First-principles data

amorphous In-Zn mixed oxide with a molar In-to-Zn ratio of 1:5, O atom (bonded to 1 In and 3 Zn; 2.76 Å from the defect) at an O vacancy (charge +2; the missing O was bonded to 4 Zn; nearest metals Zn at 2.0 Å, Zn at 2.4 Å, Zn at 2.4 Å, Zn at 2.5 Å and Zn at 3.2 Å) by HSE06 on r2SCAN geometries (remark: such values missed their lab check; a learned potential made the glass; includes a lasting rearrangement of the glass) -> electric quadrupole coupling constant C_Q of the O-17 nucleus -1.07 MHz
near-interface C dangling bond (three C–Si back bonds) in model 3 of polar-face 4H-SiC/SiO2 after H addition, 0.9 Å from the SiO2/4H-SiC(000-1) C-face interface (interface 2), on the 4H-SiC side by HISS (remark: one site in one model; shallow levels aren't counted; a lower structure may be missing) -> energetically favored charge state across the whole 4H-SiC bandgap 0.00 e
O at the coherent interface of Ir(111) with Ru(0001), one solute atom per 0.77 nm², matched at 1:1 surface cells, rotated by 0°, Ru strained by 0.5% and 0.5% by DFT-PBEsol (remark: the same calculation in r2SCAN missed its lab check; an idealized interface, with no sites tried inside the Ru; the conductor would break within itself first) -> Rice-Wang change in cleavage work per impurity atom (negative when embrittling), impurity left on the Ir side of the cleaved interface -3.27 eV
amorphous HfO2 with 6.7 OH per nm², O atom (bonded to C, and to Hf of the surface) of intact adsorbed CF3COOH, coverage 0.84 per nm² by r2SCAN ΔSCF on r2SCAN+rVV10 geometries (remark: not checked against measurements; one small patch, and a learned potential made the glass; at best metastable, as a reacted form is lower; a bond of the surface opens) -> O 1s BE shift (reference: O attached to C in CF3COOH vapor) -3.54 eV, O 1s CLS in the initial-state approximation, relative to O bonded to C in isolated CF3COOH molecules -1.72 eV, O 1s BE shift due to final-state effects, referenced to O bound to C in CF3COOH vapor -1.82 eV
anatase cell of 8 TiO2 units with 1 of its titanium atoms replaced by silicon, (101) film at +2% biaxial strain, space group Cm, the ideal anatase cell's axes by DFT-PBEsol (remark: the same calculation in r2SCAN+rVV10 missed its lab check; r2SCAN+rVV10 missed a lab check of how strain shifts anatase's soft mode) -> polar soft-mode frequency ωSM along a 283 cm^-1, b-axis soft-mode frequency 97 cm^-1, frequency of the soft mode polarized along c 227 cm^-1, fractional soft-mode contribution to ε_ion along a 0.29, relative weight of the soft mode in the phonon part of the permittivity (E ∥ b) 0.11, soft-mode share of the c-axis lattice permittivity 0.12
CaBe2Ge2-type Pd2SrSb2, r2SCAN-optimized geometry by DFT-r2SCAN -> ⟨vF⟩ 6.23 ×10⁵ m/s
vapor-phase elimination of atomic H from ZrH2F2 to give ZrHF2 by PBE0-D3(BJ)//ωB97X-D3(BJ) (remark: not checked against measurements) -> bond dissociation energy (BDE) at 0 K 3.01 eV
amorphous In-Ga-Zn oxide (In:Ga:Zn = 1:2:1), In atom (neighbours O at 2.03, 2.13, 2.13 and 2.22 Å; nearest metal Ga at 2.93 Å; 2.25 Å from the defect) at an O vacancy (charge +1; the missing O was bonded to 2 In and 1 Ga; nearest metals Ga at 1.9 Å, In at 2.2 Å, In at 2.3 Å, Zn at 2.9 Å and In at 3.7 Å) by DFT-r2SCAN (remark: not checked against measurements; a learned potential made the glass; this method's Ga and In couplings were 30 to 70% too small in two measured radicals; the isotropic part lacks core polarization; this form is never the stable one in HSE06) -> isotropic hyperfine constant A_iso of ¹¹⁵In 508 MHz, principal hyperfine parameter Aii of ¹¹⁵In (smallest in magnitude) 486 MHz, principal value of A(¹¹⁵In) with the second-largest magnitude 488 MHz, principal value of A(¹¹⁵In) with the largest magnitude 551 MHz